First-principles data

Task: estimate the DFT-r2SCAN result for Hf10Ga3PbSnC6 (P3m1).
Answer: mean surface energy of the equilibrium shape 0.85 J/m², share of the equilibrium shape on its main form of face 69 %, flatness of the equilibrium shape 4.09, elongation of the equilibrium shape 1, sphericity of the equilibrium shape 0.65 and formation energy of a 5 nm particle -0.673 eV per atom

Task: estimate the r2SCAN+rVV10 result for AgCrP2S6 (P2/c).
Answer: largest atomic moment 2.70 μB, magnetisation 0.00 T and lead of parallel spins over the best other order -33 meV per magnetic atom

Q: What does r2SCAN+rVV10 give for RbZnP (P63/mmc)?
A: The formation energy is -0.55 eV per atom.

Q: What does DFT-r2SCAN give for Cd2Zr3O8 (C2/m)?
A: The density is 5.64 g/cm³, the energy above competing phases is 107 meV/atom and the cohesive energy is 6.10 eV/atom.

Task: estimate the DFT-HSE06 result for ordered Ba0.5Sr0.5PtO3 (P21/c).
Answer: theoretical band gap 3.60 eV

Q: What does RPBE give for LaCo4Zn(010) (Cmmm) (remark: on the Co side of (010), next to Co and La)?
A: The energy of N2's fragments side by side in RPBE is 0.22 eV.

Q: What does DFT-r2SCAN give for Zr6Co5Bi6 (Pmm2)?
A: The bulk modulus is 120 GPa.

Q: What does DFT-r2SCAN give for ErCo3Si2 (C2/m)?
A: The shear modulus is 86 GPa and the Young's modulus is 215 GPa.

Task: estimate the vdW-DF-cx result for Ba5CuAs3 (P63/mcm).
Answer: formation energy -0.92 eV per atom

Task: estimate the rev-vdW-DF2 result for AlTe2 (P-3m1).
Answer: formation energy -0.25 eV per atom

Task: estimate the DFT-r2SCAN result for Sc9Sb3N8 (P-3m1).
Answer: formation energy -1.78 eV per atom

Q: What does r2SCAN+U+rVV10 give for Cu2B2O5 (P-1)?
A: The volume is 9.6 Å³ per atom.

Q: What does DFT-r2SCAN give for Th3Pd20Ge6 (Fm-3m)?
A: The mean surface energy of the equilibrium shape is 1.16 J/m², the flatness of the equilibrium shape is 1, the elongation of the equilibrium shape is 1, the sphericity of the equilibrium shape is 0.90 and the formation energy of a 5 nm particle is -0.528 eV per atom.

Q: What does DFT-r2SCAN give for KAl7Si2F30 (R-3m)?
A: The bulk modulus is 32 GPa.

Q: What does r2SCAN+rVV10 give for Al3AsS3 (Pc)?
A: The density is 2.70 g/cm³, the energy above competing phases is 28 meV/atom and the cohesive energy is 4.41 eV/atom.

Task: estimate the r2SCAN+rVV10 result for CsY3Hf2Zr2N8 (R-3m).
Answer: formation energy -1.85 eV per atom

Task: estimate the DFT-r2SCAN result for ordered Hg0.6Zn0.4BeTe2 (C222).
Answer: bulk modulus 51 GPa

Task: estimate the an estimate of Ce³⁺'s light (r2SCAN+U ΔSCF and a learned potential's force constants, scaled to measurement) result for Rb5Gd2Sc3O10 (Cmcm).
Answer: estimated energy of Ce³⁺'s 5d-4f emission 1.67 eV

Task: estimate the HSEsol result for ZrIr2Zn (P4/mmm).
Answer: magnetic moment 0.00 μB per atom

Q: What does DFT-r2SCAN give for In2Zr6As3S6 (P63/m)?
A: The formation energy is -1.37 eV per atom.

Q: What does DFT-r2SCAN give for V2S3 (P6322)?
A: The largest atomic moment is 1.77 μB, the magnetisation is 0.14 T and the lead of parallel spins over the best other order is 3.3 meV per magnetic atom.

Task: estimate the DFT-HSE06 result for Cs2TeF6 (Fm-3m).
Answer: theoretical band gap 5.42 eV

Task: estimate the DFT-r2SCAN result for the (02-21) surface of NiPd3 (P-3m1).
Answer: work function 5.02 eV

Q: What does DFT-r2SCAN give for BiAl2S4 (P4/nnc)?
A: The formation energy is -1.03 eV per atom.